DFT results

Within r2SCAN+D3(BJ)-ATM, a two-dimensional crystal of Ca₂CdI₆ (space group C2/m) (thickness of 3 layers) is found to have an energy of cleavage of 0.15 J m⁻².